DFT results

crystal; symmetry; method; imaginary dielectric function ε2 (interband only) at 3 eV; imaginary dielectric function ε2 (interband only) at 5 eV
MgZr2Pt; P4mm; r2SCAN; 11; 8.4
HfNi3Pt4; I4/mmm; r2SCAN; 17; 8.0